{"formula": "Zr2Mo2C3", "sg": "C2/m, No. 12", "xc": "the RPA on formation and cohesion (on r2SCAN's orbitals)", "cohesive energy by the RPA [eV per atom]": 7.18}
{"formula": "Ir5Sn7", "sg": "I4mm", "xc": "the RPA on formation and cohesion (on r2SCAN's orbitals)", "cohesive energy by the RPA [eV per atom]": 5.30}
{"formula": "Na3BP2", "sg": "P21/c", "xc": "the RPA on formation and cohesion (on r2SCAN's orbitals)", "cohesive energy by the RPA [eV per atom]": 3.03, "formation energy by the RPA [eV per atom]": -0.48}
{"formula": "Zn2SnS4", "sg": "I-42m, No. 121", "xc": "the RPA on formation and cohesion (on r2SCAN's orbitals)", "cohesive energy by the RPA [eV per atom]": 3.13}
{"formula": "Hf2CSb", "sg": "P6_3/mmc, No. 194", "xc": "the RPA on formation and cohesion (on r2SCAN's orbitals)", "cohesive energy by the RPA [eV per atom]": 6.45, "formation energy by the RPA [eV per atom]": -0.817}
{"formula": "Ti3Os", "sg": "Fm-3m", "xc": "the RPA on formation and cohesion (on r2SCAN's orbitals)", "cohesive energy by the RPA [eV per atom]": 5.87}
{"formula": "P4O7Se", "sg": "P-1, No. 2", "xc": "the RPA on formation and cohesion (on r2SCAN's orbitals)", "cohesive energy by the RPA [eV per atom]": 4.39, "formation energy by the RPA [eV per atom]": -1.65}
{"formula": "CrAl3", "sg": "I4/mmm, No. 139", "measured": "CrAl3 (phase not stated): formation enthalpy -12 kcal/mol (298 K)", "xc": "the RPA on formation and cohesion (on r2SCAN's orbitals)", "cohesive energy by the RPA [eV per atom]": 3.49, "formation energy by the RPA [eV per atom]": -0.171}
{"formula": "Ni2Si", "sg": "Pnma, No. 62", "measured": "formation enthalpy -33.6 kcal/mol (298 K)", "xc": "the RPA on formation and cohesion (on r2SCAN's orbitals)", "cohesive energy by the RPA [eV per atom]": 4.77, "formation energy by the RPA [eV per atom]": -0.439}
{"formula": "karrooite (MgTi2O5)", "sg": "Cmcm, No. 63", "xc": "the RPA on formation and cohesion (on r2SCAN's orbitals)", "cohesive energy by the RPA [eV per atom]": 6.05}
{"formula": "Li2Ni2Si", "sg": "R-3m, No. 166", "xc": "the RPA on formation and cohesion (on r2SCAN's orbitals)", "cohesive energy by the RPA [eV per atom]": 3.46, "formation energy by the RPA [eV per atom]": -0.294}
{"formula": "ordered BeSe0.5S0.5", "sg": "P-4m2, No. 115", "xc": "the RPA on formation and cohesion (on r2SCAN's orbitals)", "cohesive energy by the RPA [eV per atom]": 4.04, "formation energy by the RPA [eV per atom]": -1.16}
{"formula": "Ru3PdGa4", "sg": "Pmmm, No. 47", "xc": "the RPA on formation and cohesion (on r2SCAN's orbitals)", "cohesive energy by the RPA [eV per atom]": 4.75, "formation energy by the RPA [eV per atom]": -0.47}
{"formula": "A-site-ordered perovskite CaCu3Ru4O12", "xc": "the RPA on formation and cohesion (on r2SCAN's orbitals)", "cohesive energy by the RPA [eV per atom]": 4.52, "formation energy by the RPA [eV per atom]": -1.16}